Within r2SCAN+U, trigonal VCa2O3(10-12) (P-3m1) is found to have an E_ads (CO, metal/metalloid ion site) of -1.16 eV.
rhombohedral Nb3TiO6(10-11) (R-3) was studied in DFT (r2SCAN), where its E_ads (CO, metal/metalloid ion site) equals -0.64 eV.
Within DFT (r2SCAN), the (210) surface of Ag2GaBO4 (I-4) is found to have an E_ads (CO, metal/metalloid ion site) of -0.87 eV.
Within r2SCAN+U, monoclinic TiMnLiO4(001) (C2/c) is found to have an E_ads (CO, metal/metalloid ion site) of -0.33 eV.